Calculations on the gas-phase dissociative electron attachment e⁻ + AlMe(PH3) → Al(PH3) + CH3⁻ with ωB97M-V//ωB97X-D3(BJ) (remark: not checked against measurements) yield a thermochemical threshold at 0 K of 2.92 eV.

With PBE0-D3(BJ)//ωB97X-D3(BJ), we obtain for the gas-phase dissociative electron attachment e⁻ + AlMe(NMe2) → AlMe + NMe2⁻ (remark: not checked against measurements) a thermochemical threshold at 0 K of 2.01 eV.

Calculations on the gas-phase ion-pair formation e⁻ + Sn(allyl)Cl3 → Sn(allyl)Cl2⁺ (rearranged) + Cl⁻ + e⁻ with ωB97M-V//ωB97X-D3(BJ) (remark: not checked against measurements) yield a thermochemical threshold at 0 K of 7.18 eV.

Calculations on the gas-phase DEA reaction ZrHCl + e⁻ → ZrCl + H⁻ with r²SCAN-D4//ωB97X-D3(BJ) (remark: not checked against measurements; a ground state's spin is unsure) yield a thermochemical threshold at 0 K of 2.29 eV.